Ti at the Σ13 (510) symmetric tilt grain boundary about [001] in bcc Mo, Γ = 1/0.76 atoms/nm² by RPBE (remark: the same calculation in r2SCAN missed its lab check) -> lowest segregation energy, referenced to a substitutional site in bulk Mo (negative values favour segregation) -0.12 eV